Simulation summary

formula; symmetry; system; theory; remark; result
tetragonal ordered Hf0.5Zr0.5O2; P-4m2; +0.8% strain applied along the [110] axis; DFT (PBE); doubtful; directional harmonic mean hole mass ⟨1/m_h*⟩⁻¹ 1.534 mₑ
rhombohedral LuIn3O6 (lutetium indium oxide); R3; -; DFT (PBE); doubtful; directional harmonic mean hole mass ⟨1/m_h*⟩⁻¹ 2.277 mₑ
monoclinic Na2ZnTe2 (sodium zinc telluride); P21/c; -; DFT (PBE); -; directional harmonic mean hole mass ⟨1/m_h*⟩⁻¹ 0.454 mₑ
monoclinic Cu6SnMoS8 (copper tin molybdenum sulfide); Pm; -; PBE+U; doubtful: the gap is so narrow that the bands may be inverted; directional harmonic mean hole mass ⟨1/m_h*⟩⁻¹ 0.766 mₑ
monoclinic In5Ga3Se5S3; Pm; +1% biaxial strain parallel to (001); PBE+D3(BJ); -; "directional harmonic mean hole mass ⟨1/m_h*⟩⁻¹ 0.158 mₑ; energy difference ΔE with respect to the unstrained lattice 1.364 meV per atom; mean in-plane normal stress in the tension-positive convention 0.870 GPa"
monoclinic GaAlSe3 (gallium aluminum selenide); C2/m; -; DFT (r2SCAN); doubtful; directional harmonic mean hole mass ⟨1/m_h*⟩⁻¹ 0.305 mₑ
BiAsSe2Te; -; two-dimensional crystal, strained +2% along both in-plane axes; DFT (PBE); doubtful; directional harmonic mean hole mass ⟨1/m_h*⟩⁻¹ 0.662 mₑ
Sn2GeMgO4; -; two-dimensional crystal, uniaxially strained by +1.6% along a shortest lattice vector; DFT (PBEsol); -; "directional harmonic mean hole mass ⟨1/m_h*⟩⁻¹ 3.832 mₑ; energy difference ΔE with respect to the unstrained lattice 0.781 meV per atom; uniaxial membrane stress (negative in compression) 0.467 N/m"
RbAgO; I4/mmm; -; DFT (PBE); doubtful; directional harmonic mean hole mass ⟨1/m_h*⟩⁻¹ 3.697 mₑ
trigonal LaScO3 (lanthanum scandium oxide); P3m1; -; DFT (PBEsol); -; directional harmonic mean hole mass ⟨1/m_h*⟩⁻¹ 2.004 mₑ
monoclinic BiSbSe2Te; P2/m; -; r2SCAN+D3(BJ); -; directional harmonic mean hole mass ⟨1/m_h*⟩⁻¹ 0.310 mₑ
SnGe4SeTe4; Cm; +1% biaxial strain in the (010) plane; DFT (PBEsol); doubtful: the gap is so narrow that the bands may be inverted; directional harmonic mean hole mass ⟨1/m_h*⟩⁻¹ 0.096 mₑ
cubic Cs2HgS (cesium mercury sulfide); Fm-3m; -; vdW-DF-C09; -; "directional harmonic mean hole mass ⟨1/m_h*⟩⁻¹ 1.039 mₑ; arithmetic mean of the Voigt and Reuss shear moduli 9.83 GPa; Young's modulus (Voigt–Reuss–Hill average) 26.14 GPa; c11 30.21 GPa; c12 23.35 GPa"
orthorhombic Zr2TiSiO8; Cmmm; -1% strain applied along the [100] axis; DFT (PBEsol); -; directional harmonic mean hole mass ⟨1/m_h*⟩⁻¹ 1.912 mₑ
orthorhombic VSbO5; Amm2; -; SCAN; -; directional harmonic mean hole mass ⟨1/m_h*⟩⁻¹ 2.533 mₑ
Mo2SeTe3; P3m1; +0.75% biaxial strain in the (0001) plane; DFT (PBE); -; directional harmonic mean hole mass ⟨1/m_h*⟩⁻¹ 1.262 mₑ